DFT results

Formula & Method & Result \\
\hline
Ag(110)/ScAlO$_3$(001), coincidence cell 4 & r2SCAN+rVV10 & shortest distance across 2.26 Å; interface dipole 0.00875 eV \\
TiAlN$_2$(001) [rock salt (100)]/Gd$_3$GaO$_6$(110) & r2SCAN+rVV10 & shortest distance across 1.86 Å; interface dipole 1.30 eV \\
Pnma NiGe(001) on C2/m Sc2Si2O7(010) & r2SCAN+rVV10 & shortest distance across 1.93 Å; interface dipole 1.51 eV \\
BaNbO$_3$(110)/InP(110) & r2SCAN+rVV10 & shortest distance across 2.25 Å; interface dipole -1.01 eV \\
Fm-3m Ag(111) on Cm B4C(010) & r2SCAN+rVV10 & shortest distance across 2.18 Å; interface dipole -0.121 eV \\
Ag(100)/Sb$_2$S$_3$(100) & r2SCAN+rVV10 & shortest distance across 2.43 Å; interface dipole 0.00265 eV \\
Cr$_2$AlC(0001)/YOF(0001) & r2SCAN+rVV10 & shortest distance across 2.17 Å; interface dipole 1.65 eV \\
Au(111)/OsSb$_2$(010) & r2SCAN+rVV10 & shortest distance across 2.59 Å; interface dipole 0.576 eV \\
Im-3m Ta(110) on F-43m ScAuSn(110) & r2SCAN+rVV10 & shortest distance across 2.79 Å; interface dipole 0.764 eV \\
BaCl$_2$(001)/trigonal SiO$_2$(10$\bar{1}$0) & r2SCAN+rVV10 & shortest distance across 2.07 Å \\
LuMg(111)/MoSe$_2$(0001) & r2SCAN+rVV10 & shortest distance across 2.72 Å; interface dipole -1.64 eV \\
t-HfO$_2$(100)/cubic C(110), coincidence cell 3 & r2SCAN+rVV10 & shortest distance across 1.50 Å \\